Calculations on the Σ25 (430)[001] symmetric tilt grain boundary in CsCl-type RhAl with PBEsol + Landauer transport (remark: the same calculation in r2SCAN missed its lab check on pure metals' clean boundaries) yield a specific resistance of 1.96 fΩ m², a mean electron reflection probability of 45.7 % and a Landauer conductance per area of 0.2332 ×10¹⁵ S/m².
Calculations on antipolar orthorhombic (Pbca) HfO2 with Al on 12.5% of the cation sites and compensating vacancies on 3.12% of the O sites, with the dopants filling adjacent cation planes in turn, normal to the polar phase's c axis (stress-free, Hf28Al4O62 cell) with DFT-r2SCAN (remark: not checked against measurements) yield a computed band gap (counting any defect levels) of 4.6 eV.
Calculations on butylphosphonic acid adsorbed on methylated a-SiO₂ (SiOCH model) with 2.8 Si-CH₃ and 1.4 OH per nm² (1.45 nm² cell) with r2SCAN+rVV10 (remark: not checked against measurements; one patch of a glass that a learned potential made; the slab may have a lower form) yield a molecular adsorption energy (negative if bound) of -1.29 eV.
With DD-PBE0, we obtain for hydrogen interstitial defect in amorphous In-Ga-Zn oxide of metal composition In:Ga:Zn = 4:2:3 (mean over sites, Fermi level at the conduction band minimum, against ½H2) (remark: a learned potential made the glass; not checked against measurements) a formation energy (charge +1) of -0.46 eV and a formation energy (charge -1, counting only the hydride at -1) of 0.84 eV.